* TiSiC2 (P6_3mc): MACE-MPA-0 (machine-learned potential) (remark: without LO-TO splitting) highest Γ-point phonon frequency 635 cm⁻¹